Computed values

At the optB88-vdW//rev-vdW-DF2 level, the reaction H<sub>2</sub>* → 2 H* on Ir(211) precovered with 2.2 hfac per nm² (1.82 nm² cell, hfac: hexafluoroacetylacetonate) (remark: not checked against measurements; it may split as it lands) shows a reaction energy (each species adsorbed separately) of -0.74 eV.
At the HSE06 on r2SCAN geometries level, SiGe (F-43m) with S on 6.25% of the Ge sites (1.5×10²¹ cm⁻³) (ordered alloy, periodic array of neutral dopants, at the undoped r2SCAN lattice, no spin-orbit coupling) (remark: not checked against measurements; its carriers are neither clearly free nor bound) shows a shift of the valence band edge on doping (aligned at the host's cores) of -0.195 eV, a spectral weight kept by the valence band edge of 92 % and a share of the valence band edge on S of 2.6 %.
According to ωB97M-V/SMD//B3LYP-D4 with no outer waters, the aqueous conversion of [Pb(C2H7NO)(OH)]⁺ (distorted trigonal pyramidal, singlet, ligand bound by 1 alcohol OH and 1 amine N, protonated at coordinated alcohol O) to [Pb(C2H6NO)(H2O)]⁺ (trigonal pyramidal, singlet, ligand bound by 1 alcohol O and 1 amine N) (balanced by liquid water; ligand, in any protonation state: ethanolamine) (remark: not checked against measurements) has a standard Gibbs energy change at 25 °C of -1.8 kJ/mol.
According to r2SCAN+rVV10, a gain peak (mostly the antisymmetric C-H stretch of CH3 bonded to N; the higher in wavenumber of 2 such) in the infrared difference spectrum (after less before, reacting groups only, field normal to the surface, 20 cm-1 line width) of the step Hf(NMe2)4 → Hf(NMe2)3* + NMe2* on bare Ge(100), with buckled dimers (p(2×2)) (1.3 nm² cell) (remark: the product may have lower forms) has a harmonic wavenumber of 3043 cm-1.
At the LDA on r2SCAN+rVV10 geometries level, a free-standing 6-cation-layer (01-11) slab of hexagonal P-3m1 La<sub>2</sub>O<sub>3</sub> (indexed on a 3.9 × 3.9 × 6.1 Å cell, 2×1 cell, with 2 × (O added as a peroxide) on each face per 55 Å² cell) (remark: not checked against measurements) shows a surface energy (mean of both faces, relative to the crystal and free O2 at 0 K) of 0.44 J/m2, an energy relative to the bulk hexagonal (P-3m1) phase and free O2 at 0 K of 125.4 meV per cation, an energy change from the bare film (per O added as a peroxide, taking up O2, negative if favorable) of -0.708 eV and a magnitude of the difference between its faces' vacuum levels of 0.00 eV.
According to B2GP-PLYP-D3(BJ)//ωB97X-D3(BJ), the gas-phase dissociation SeCl(NiPr2) → Se(NiPr2) + Cl (remark: not checked against measurements) has a bond dissociation energy at 0 K of 2.43 eV.
According to harmonic transition-state theory on RPBE//rev-vdW-DF2, the elementary step SiH<sub>4</sub>* → SiH<sub>3</sub>* + H* on CoSi(100) (Co/Si termination, CH<sub>2</sub>CHCH<sub>2</sub> precoverage 3.4 nm⁻²) (1.17 nm² cell) (remark: the layer rearranges into a higher form than its reference, and a lower one may exist) has a log10 of the backward rate constant in s⁻¹ (300 °C, per site at unit coverages) of 11.6 and a log10 of the reaction probability per collision from the gas (300 °C, if the layer doesn't block it) of -5.8.
At the BEEF-vdW on rescaled rev-vdW-DF2 geometries level, the Mo<sub>3</sub>Si(110) slab with one Rh atom substituted at the Mo site 2.4 Å below its Si-terminated surface (remark: the same calculation in rev-vdW-DF2 missed its lab check on pure metals) shows a substitution energy (Rh taken from solid Rh, Mo returned to solid Mo) of 0.31 eV and a segregation energy (from the like site 4.1 Å deep, negative if this site is favored) of -0.27 eV.
According to HSE06 on r2SCAN geometries, an O atom (bonded to 2 In and 3 Zn; 2.84 Å from the defect) at an O vacancy (charge +2; the missing O was bonded to 2 In and 2 Zn; nearest metals In at 2.4 Å, Zn at 2.5 Å, Zn at 2.7 Å, In at 2.8 Å and Zn at 2.9 Å) in a-In-Zn-O (cation ratio In:Zn = 1:2) (remark: such values missed their lab check; a learned potential made the glass; includes a lasting rearrangement of the glass) has a quadrupole coupling C_Q of ¹⁷O of 3.34 MHz.
At the LAK on r2SCAN geometries level, an In atom (bonded to 5 O; 2.16 Å from the defect) at an O vacancy with one H 2.5 Å away (charge -1; as H on metal; the missing O was bonded to 3 In; the metals nearest to the vacant site are In at 1.9 Å, In at 2.2 Å, In at 2.4 Å, In at 2.5 Å and Ga at 3.6 Å) in amorphous In-Ga-Zn oxide (In:Ga:Zn = 5:1:6) (remark: such values missed their lab check, which had only other elements; a learned potential made the glass; it may ionize in a larger cell; metals trap two of the electrons, and in HSE06 such forms are almost never as stable as charge +1; includes a lasting rearrangement of the glass) shows a quadrupole coupling C_Q of ¹¹⁵In of -202 MHz.
At the HSE06 level, the Na-Au pair (Na<sub>i</sub>–Au<sub>Si</sub>) in Si (charge +1, spin 1/2, about Cs symmetry, nucleus: Si with 4 Si at 2.33 to 2.36 Å, 2.33 Å from the atom with the most spin, mean of 2 alike) (remark: the ground state is unsure) shows a net spin on the atom (in its Voronoi cell) of 0.034 electrons, a net s spin on the atom (in its PAW sphere) of 0.001 electrons, a net p spin on the atom (in its PAW sphere) of 0.010 electrons and a net d spin on the atom (in its PAW sphere) of 0.003 electrons.
According to PBEsol, ZnO in the NaCl (B1) structure with 8.33% scandium on the metal sites and compensating metal vacancies on 4.17% of them (stress-free, one quasi-random Zn42Sc4O48 cell) has a lattice constant a of 4.276 Å.